{"formula": "KCoGa4", "sg": "Pmma", "xc": "r²SCAN+rVV10", "computed E_gap [eV]": 0.00}
{"formula": "Cu6As", "sg": "P6_3/m", "xc": "r²SCAN", "computed E_gap [eV]": 0.00}
{"formula": "Ti8GaC4", "sg": "I4/m", "xc": "r²SCAN", "magnetic moment [μB/atom]": 0.00}
{"formula": "Mn3Ni8Ga5", "sg": "Pm-3m", "xc": "r²SCAN", "V/N [A^3/atom]": 12.0}